First-principles data

r²SCAN+rVV10 predicts that rhombohedral MgBiLiCl6 (R3, #146) has a splitting between the top two valence bands at the VBM of 0.57 eV, a minimum interband spacing to the next-higher band over near-edge electron states of 0.82 eV and a minimum splitting between the top two valence bands near the VBM of 0.37 eV.